α-quartz silica, vacancy–fluorine defect pair (VSi–FO), charge state 0, C1 symmetry by DFT (r2SCAN) -> F–Si bond length at the defect 1.569 Å, O–O bond length at the defect 1.478 Å, net integrated spin magnetization 1 μ_B